Computed values

| Crystal | Symmetry | System | Theory | Remark | Result |
|---|---|---|---|---|---|
| Sc4AgCu2Ga | R-3m | (10-10) surface, 4.0 Å film | PBEsol | - | density of states within about 0.2 eV of the Fermi energy 1.218 states/eV per atom |
| Ac2SiBr2 | P-3m1 | two-dimensional (2D) nanosheet, 1 layer | HSE06+D3(BJ) | - | CBM depth below vacuum 3.97 eV |
| MgTe | Pmmn | (010) surface, 14.0 Å film | BLYP | - | surface energy 0.19 J/m² |
| NbCo2Sn | Pmma | neutral missing Nb atom (14-fold site), 32-atom cell | HSE03 | - | density of states within about 0.4 eV of the Fermi energy 0.169 states/eV per atom; spin polarization around the Fermi energy 70.85 %; net spin magnetization integrated over the cell 19 μB; largest single-site spin moment (m_max) 1.510 μB |
| InB3N3P | Amm2 | - | vdW-DF-cx | doubtful | density of states within about 0.4 eV of the Fermi energy 0.194 states/eV per atom |
| Ga7P6As | Cm | S on the P site (site 4 of 6), 1 in 12 | r²SCAN+rVV10+SOC | doubtful: it includes the strain energy of another functional's geometry | substitution energy E_sub 0.64 eV |
| Sc2AsSe | P63/mmc | Bi on the Sc site, 6.25% Bi | PBEsol | - | density of states within about 0.4 eV of the Fermi energy 0.425 states/eV per atom |
| Zr3RhN | - | slab cut parallel to the (110) plane, about 9 Å thick (on the ordered crystal's own axes), with Hf for the outermost Zr | MS0 | - | density of states within about 0.2 eV of the Fermi energy 0.777 states/eV per atom |